Within r2SCAN meta-GGA, Ir (Fm-3m) (uniaxial strain ⊥ (110), zero transverse strain) (remark: past the first instability in r2SCAN) is found to have a deformation energy ΔE at 12% strain in tension of 300.3 meV atom⁻¹, a deformation energy ΔE at 15% strain in tension of 420.3 meV atom⁻¹, a deformation energy ΔE at 18% strain in tension of 542.3 meV atom⁻¹ and a deformation energy ΔE at 21% strain in tension of 661.3 meV atom⁻¹.

Within r2SCAN meta-GGA, GaN (P63mc) (wurtzite structure, in uniaxial strain normal to (10-10), lateral lattice held) is found to have a deformation energy ΔE at 1.2% strain in tension of 1.7 meV atom⁻¹, a deformation energy ΔE at 3% strain in tension of 11.0 meV atom⁻¹, a deformation energy ΔE at 6% strain in tension of 42.7 meV atom⁻¹, a deformation energy ΔE at 9% strain in tension of 92.4 meV atom⁻¹, a deformation energy ΔE at 12% strain in tension of 156.8 meV atom⁻¹ and a deformation energy ΔE at 15% strain in tension of 231.8 meV atom⁻¹.

CoSi2 (Fm-3m) (fluorite-type structure, in uniaxial strain normal to (111), lateral lattice held) was studied in r2SCAN meta-GGA (remark: past the first instability in r2SCAN), where its deformation energy ΔE at 27% strain in tension equals 481.6 meV atom⁻¹, its deformation energy ΔE at 30% strain in tension equals 570.1 meV atom⁻¹, its deformation energy ΔE at 33% strain in tension equals 661.7 meV atom⁻¹ and its deformation energy ΔE at 33.8% strain in tension equals 684.6 meV atom⁻¹.

Within r2SCAN meta-GGA, BaTiO3 (P4mm) (tetragonal perovskite structure, in tension along [001], other stresses relaxed) (remark: in r2SCAN the structure is unstable, or nearly so, even before it's strained; the structure may change to another form before the highest stress) is found to have a deformation energy ΔE at 12.5% strain in tension of 26.4 meV atom⁻¹, a deformation energy ΔE at 15% strain in tension of 33.5 meV atom⁻¹, a deformation energy ΔE at 17.5% strain in tension of 40.7 meV atom⁻¹, a deformation energy ΔE at 20% strain in tension of 48.1 meV atom⁻¹, a deformation energy ΔE at 22.5% strain in tension of 55.9 meV atom⁻¹ and a deformation energy ΔE at 25% strain in tension of 64.5 meV atom⁻¹.

A periodically ordered alloy containing 1 Sc_Al per 8 Al lattice sites in AlN (P63mc) (wurtzite, charge-neutral Al7ScN8 supercell, space group P3m1, uniaxial tension along [0001], other stress components relaxed) was studied in r2SCAN meta-GGA, where its deformation energy ΔE at 15% strain in tension equals 204.9 meV atom⁻¹, its deformation energy ΔE at 15.6% strain in tension equals 220.1 meV atom⁻¹ and its deformation energy ΔE at 16% strain in tension equals 227.4 meV atom⁻¹.

A periodically ordered alloy containing 1 C_Si per 16 Si lattice sites in Si (Fd-3m) (charge-neutral Si15C cell with F-43m symmetry, under [111] uniaxial tensile stress, remaining stresses zero) was studied in r2SCAN meta-GGA (remark: the structure may change to another form before the highest stress), where its deformation energy ΔE at 10.6% strain in tension equals 111.2 meV atom⁻¹, its deformation energy ΔE at 11.2% strain in tension equals 121.8 meV atom⁻¹, its deformation energy ΔE at 12.5% strain in tension equals 143.5 meV atom⁻¹, its deformation energy ΔE at 15% strain in tension equals 188.8 meV atom⁻¹, its deformation energy ΔE at 17.5% strain in tension equals 235.9 meV atom⁻¹ and its deformation energy ΔE at 18.8% strain in tension equals 259.8 meV atom⁻¹.

Within r2SCAN meta-GGA, W (Im-3m) (sheared along [-1-11] on (112), cell otherwise free to relax) is found to have a deformation energy (1.4% strain in shear) of 1.7 meV atom⁻¹, a deformation energy (3.5% strain in shear) of 10.3 meV atom⁻¹, a deformation energy (7% strain in shear) of 39.8 meV atom⁻¹, a deformation energy (10.5% strain in shear) of 85.8 meV atom⁻¹, a deformation energy (14% strain in shear) of 144.5 meV atom⁻¹ and a deformation energy (17.5% strain in shear) of 210.3 meV atom⁻¹.

Within r2SCAN meta-GGA, Ru (P63/mmc) (under uniaxial tension along [10-10], all other stress components relaxed) is found to have a deformation energy ΔE at 1% strain in tension of 2.0 meV atom⁻¹, a deformation energy ΔE at 2.5% strain in tension of 12.5 meV atom⁻¹, a deformation energy ΔE at 5% strain in tension of 47.5 meV atom⁻¹, a deformation energy ΔE at 7.5% strain in tension of 100.4 meV atom⁻¹, a deformation energy ΔE at 10% strain in tension of 166.3 meV atom⁻¹ and a deformation energy ΔE at 12.5% strain in tension of 241.2 meV atom⁻¹.

TiSi2 (Fddd) (C54 phase, b < a < c, (001)[110] shear, all other stress components relaxed) was studied in r2SCAN meta-GGA, where its deformation energy (1.4% strain in shear) equals 0.7 meV atom⁻¹, its deformation energy (3.5% strain in shear) equals 4.6 meV atom⁻¹, its deformation energy (7% strain in shear) equals 18.7 meV atom⁻¹, its deformation energy (10.5% strain in shear) equals 42.4 meV atom⁻¹, its deformation energy (14% strain in shear) equals 75.3 meV atom⁻¹ and its deformation energy (17.5% strain in shear) equals 116.4 meV atom⁻¹.

Within r2SCAN meta-GGA, CdTe (F-43m) (sheared along [11-2] on (111), cell otherwise free to relax) is found to have a deformation energy (1.4% strain in shear) of 0.2 meV atom⁻¹, a deformation energy (3.5% strain in shear) of 1.4 meV atom⁻¹, a deformation energy (7% strain in shear) of 5.2 meV atom⁻¹, a deformation energy (10.5% strain in shear) of 11.3 meV atom⁻¹, a deformation energy (14% strain in shear) of 19.3 meV atom⁻¹ and a deformation energy (17.5% strain in shear) of 28.8 meV atom⁻¹.

Within r2SCAN meta-GGA, ZrN (Fm-3m) (under uniaxial tension along [100], all other stress components relaxed) (remark: past the first instability in r2SCAN) is found to have a deformation energy ΔE at 10% strain in tension of 129.7 meV atom⁻¹, a deformation energy ΔE at 12.5% strain in tension of 184.0 meV atom⁻¹ and a deformation energy ΔE at 15% strain in tension of 237.9 meV atom⁻¹.

SiC (F-43m) (in shear on (111) along [1-10], other stresses relaxed) was studied in r2SCAN meta-GGA, where its deformation energy (1.4% strain in shear) equals 1.0 meV atom⁻¹, its deformation energy (3.5% strain in shear) equals 6.5 meV atom⁻¹, its deformation energy (7% strain in shear) equals 26.0 meV atom⁻¹, its deformation energy (10.5% strain in shear) equals 57.8 meV atom⁻¹, its deformation energy (14% strain in shear) equals 101.1 meV atom⁻¹ and its deformation energy (17.5% strain in shear) equals 154.9 meV atom⁻¹.

Within r2SCAN meta-GGA, Ta (Im-3m) (in uniaxial strain normal to (111), lateral lattice held) is found to have a deformation energy ΔE at 18% strain in tension of 370.2 meV atom⁻¹, a deformation energy ΔE at 21% strain in tension of 468.9 meV atom⁻¹ and a deformation energy ΔE at 24% strain in tension of 574.3 meV atom⁻¹.

Within r2SCAN meta-GGA, a periodically ordered alloy containing 1 Pb_Ge per 16 Ge lattice sites in Ge (Fd-3m) (charge-neutral Ge15Pb cell with F-43m symmetry, under [111] uniaxial tensile stress, remaining stresses zero) is found to have a deformation energy ΔE at 1% strain in tension of 1.0 meV atom⁻¹, a deformation energy ΔE at 2.5% strain in tension of 6.1 meV atom⁻¹, a deformation energy ΔE at 5% strain in tension of 23.0 meV atom⁻¹, a deformation energy ΔE at 7.5% strain in tension of 49.3 meV atom⁻¹, a deformation energy ΔE at 10% strain in tension of 83.7 meV atom⁻¹ and a deformation energy ΔE at 12.5% strain in tension of 123.9 meV atom⁻¹.

InP (F-43m) (uniaxial strain ⊥ (111), zero transverse strain) was studied in r2SCAN meta-GGA, where its deformation energy ΔE at 1.2% strain in tension equals 1.5 meV atom⁻¹, its deformation energy ΔE at 3% strain in tension equals 9.1 meV atom⁻¹, its deformation energy ΔE at 6% strain in tension equals 34.9 meV atom⁻¹, its deformation energy ΔE at 9% strain in tension equals 74.6 meV atom⁻¹, its deformation energy ΔE at 12% strain in tension equals 124.9 meV atom⁻¹ and its deformation energy ΔE at 15% strain in tension equals 181.5 meV atom⁻¹.

Si3N4 (P63/m) (β-Si3N4 prototype, uniaxial strain ε_zz with z ⊥ (0001), ε_xx = ε_yy = ε_xy = 0) was studied in r2SCAN meta-GGA, where its deformation energy ΔE at 18% strain in tension equals 420.2 meV atom⁻¹, its deformation energy ΔE at 21% strain in tension equals 536.6 meV atom⁻¹, its deformation energy ΔE at 24% strain in tension equals 657.1 meV atom⁻¹, its deformation energy ΔE at 27% strain in tension equals 779.6 meV atom⁻¹, its deformation energy ΔE at 30% strain in tension equals 902.3 meV atom⁻¹ and its deformation energy ΔE at 33% strain in tension equals 1023.8 meV atom⁻¹.

Within r2SCAN meta-GGA, RuSi (Pm-3m) (under uniaxial tension along [100], all other stress components relaxed) is found to have a deformation energy ΔE at 1% strain in tension of 1.8 meV atom⁻¹, a deformation energy ΔE at 2.5% strain in tension of 10.8 meV atom⁻¹, a deformation energy ΔE at 5% strain in tension of 41.0 meV atom⁻¹ and a deformation energy ΔE at 7.5% strain in tension of 85.8 meV atom⁻¹.

Within r2SCAN meta-GGA, BN (F-43m) (under uniaxial tension along [100], all other stress components relaxed) (remark: past the first instability in r2SCAN) is found to have a deformation energy ΔE at 42.5% strain in tension of 1913.6 meV atom⁻¹, a deformation energy ΔE at 45% strain in tension of 2093.0 meV atom⁻¹, a deformation energy ΔE at 47.5% strain in tension of 2273.4 meV atom⁻¹, a deformation energy ΔE at 50% strain in tension of 2453.9 meV atom⁻¹ and a deformation energy ΔE at 52.5% strain in tension of 2632.9 meV atom⁻¹.

Within r2SCAN meta-GGA, SrTiO3 (Pm-3m) (cubic perovskite structure, in tension along [110], other stresses relaxed) (remark: in r2SCAN the structure is unstable, or nearly so, even before it's strained; run without spin, though a magnetic state lies lower at the highest stress) is found to have a deformation energy ΔE at 45% strain in tension of 1268.8 meV atom⁻¹, a deformation energy ΔE at 47.5% strain in tension of 1367.6 meV atom⁻¹ and a deformation energy ΔE at 50% strain in tension of 1464.8 meV atom⁻¹.

HfO2 (P21/c) (baddeleyite structure, axes a < b < c, β = 100°, in uniaxial strain normal to (100), lateral lattice held) was studied in r2SCAN meta-GGA, where its deformation energy ΔE at 1.2% strain in tension equals 1.9 meV atom⁻¹, its deformation energy ΔE at 3% strain in tension equals 11.8 meV atom⁻¹, its deformation energy ΔE at 6% strain in tension equals 46.8 meV atom⁻¹ and its deformation energy ΔE at 9% strain in tension equals 102.5 meV atom⁻¹.

Within r2SCAN meta-GGA, Pt (Fm-3m) (under uniaxial tension along [110], all other stress components relaxed) (remark: a lower, probably false magnetic state was set aside) is found to have a deformation energy ΔE at 5% strain in tension of 6.4 meV atom⁻¹.

C (Fd-3m) (sheared along [-1-12] on (111), cell otherwise free to relax) was studied in r2SCAN meta-GGA, where its deformation energy (1.4% strain in shear) equals 1.8 meV atom⁻¹, its deformation energy (3.5% strain in shear) equals 11.5 meV atom⁻¹, its deformation energy (7% strain in shear) equals 46.7 meV atom⁻¹, its deformation energy (10.5% strain in shear) equals 106.3 meV atom⁻¹, its deformation energy (14% strain in shear) equals 190.6 meV atom⁻¹ and its deformation energy (17.5% strain in shear) equals 299.3 meV atom⁻¹.

TaN (P-6m2) (structure type WC, equal biaxial tensile strain parallel to (0001), stress-free along the normal) was studied in r2SCAN meta-GGA (remark: past the first instability in r2SCAN), where its strain energy at 16% biaxial strain equals 994.5 meV atom⁻¹, its strain energy at 18% biaxial strain equals 1200.4 meV atom⁻¹, its strain energy at 20% biaxial strain equals 1413.0 meV atom⁻¹, its strain energy at 22% biaxial strain equals 1629.7 meV atom⁻¹, its strain energy at 24% biaxial strain equals 1848.4 meV atom⁻¹ and its strain energy at 26% biaxial strain equals 2067.0 meV atom⁻¹.

Ni (Fm-3m) (sheared along [11-2] on (111), cell otherwise free to relax) was studied in DFT (PBEsol), where its deformation energy (1.4% strain in shear) equals 0.5 meV atom⁻¹, its deformation energy (3.5% strain in shear) equals 3.1 meV atom⁻¹, its deformation energy (7% strain in shear) equals 11.6 meV atom⁻¹, its deformation energy (10.5% strain in shear) equals 23.4 meV atom⁻¹, its deformation energy (12.2% strain in shear) equals 30.1 meV atom⁻¹ and its deformation energy (14% strain in shear) equals 37.1 meV atom⁻¹.

Within r2SCAN meta-GGA, TiN (Fm-3m) (compressive loading in the [111] direction, uniaxial stress state) is found to have a strain energy at 12% compressive strain of 202.3 meV atom⁻¹, a strain energy at 14% compressive strain of 276.8 meV atom⁻¹, a strain energy at 16% compressive strain of 361.6 meV atom⁻¹, a strain energy at 18% compressive strain of 454.8 meV atom⁻¹, a strain energy at 19.3% compressive strain of 516.3 meV atom⁻¹ and a strain energy at 20% compressive strain of 552.9 meV atom⁻¹.

A periodically ordered alloy containing 1 P_As per 4 As lattice sites in GaAs (F-43m) (charge-neutral Ga4As3P cell with P-43m symmetry, under [111] uniaxial tensile stress, remaining stresses zero) was studied in r2SCAN meta-GGA, where its deformation energy ΔE at 15% strain in tension equals 176.8 meV atom⁻¹ and its deformation energy ΔE at 17.5% strain in tension equals 222.5 meV atom⁻¹.

InSb (F-43m) (under uniaxial tension along [111], all other stress components relaxed) was studied in r2SCAN meta-GGA, where its deformation energy ΔE at 15% strain in tension equals 148.9 meV atom⁻¹, its deformation energy ΔE at 17.5% strain in tension equals 191.3 meV atom⁻¹, its deformation energy ΔE at 18.8% strain in tension equals 212.4 meV atom⁻¹ and its deformation energy ΔE at 20% strain in tension equals 232.7 meV atom⁻¹.

Within r2SCAN meta-GGA, MoSi2 (I4/mmm) (C11b structure, in shear on (010) along [100], other stresses relaxed) is found to have a deformation energy (1.4% strain in shear) of 1.7 meV atom⁻¹, a deformation energy (3.5% strain in shear) of 10.4 meV atom⁻¹, a deformation energy (7% strain in shear) of 41.1 meV atom⁻¹, a deformation energy (10.5% strain in shear) of 91.1 meV atom⁻¹ and a deformation energy (14% strain in shear) of 158.1 meV atom⁻¹.

PtAl2 (Fm-3m) (CaF2 prototype, tensile axis ∥ [100], all other σ_ij = 0) was studied in r2SCAN meta-GGA, where its deformation energy ΔE at 1% strain in tension equals 0.5 meV atom⁻¹, its deformation energy ΔE at 2.5% strain in tension equals 3.1 meV atom⁻¹, its deformation energy ΔE at 5% strain in tension equals 11.9 meV atom⁻¹ and its deformation energy ΔE at 7.5% strain in tension equals 25.7 meV atom⁻¹.

Within r2SCAN meta-GGA, Al (Fm-3m) (in shear on (001) along [100], other stresses relaxed) is found to have a deformation energy (1.4% strain in shear) of 0.5 meV atom⁻¹, a deformation energy (3.5% strain in shear) of 2.9 meV atom⁻¹, a deformation energy (7% strain in shear) of 11.4 meV atom⁻¹, a deformation energy (10.5% strain in shear) of 25.0 meV atom⁻¹ and a deformation energy (14% strain in shear) of 42.4 meV atom⁻¹.

Within r2SCAN meta-GGA, Al3Sc (Pm-3m) (L12 structure, in tension along [100], other stresses relaxed) is found to have a deformation energy ΔE at 1% strain in tension of 1.0 meV atom⁻¹, a deformation energy ΔE at 2.5% strain in tension of 6.2 meV atom⁻¹, a deformation energy ΔE at 5% strain in tension of 23.6 meV atom⁻¹, a deformation energy ΔE at 7.5% strain in tension of 50.3 meV atom⁻¹, a deformation energy ΔE at 10% strain in tension of 84.0 meV atom⁻¹ and a deformation energy ΔE at 12.5% strain in tension of 121.6 meV atom⁻¹.

Within r2SCAN meta-GGA, AlAs (F-43m) (in tension along [110], other stresses relaxed) is found to have a deformation energy ΔE at 15% strain in tension of 143.6 meV atom⁻¹, a deformation energy ΔE at 17.5% strain in tension of 185.9 meV atom⁻¹, a deformation energy ΔE at 20% strain in tension of 230.8 meV atom⁻¹, a deformation energy ΔE at 22.5% strain in tension of 277.3 meV atom⁻¹, a deformation energy ΔE at 25% strain in tension of 324.5 meV atom⁻¹ and a deformation energy ΔE at 27.5% strain in tension of 371.4 meV atom⁻¹.